Crystal & Space group & System & Method & Remark & Specific surface energy [J m⁻²] \\
\hline
WMo2 & Cmcm & (001) surface, 8.9 Å film & DFT (PBEsol) & - & 3.3 \\
In$_4$GaPAs$_4$ (100) & I$\bar{4}$m2, #119 & 6.3-Å-thick slab & DFT (PBEsol) & - & 0.6 \\
AgTaS$_3$ (110) & Cmcm, #63 & 9.7-Å-thick slab & WC & doubtful: it includes the strain energy of another functional's geometry & 1.0 \\
PbGeSSe (100) & Pmn2$_1$, #31 & 6.1-Å-thick slab & PET-OMAD-S (machine-learned potential) & - & 0.5 \\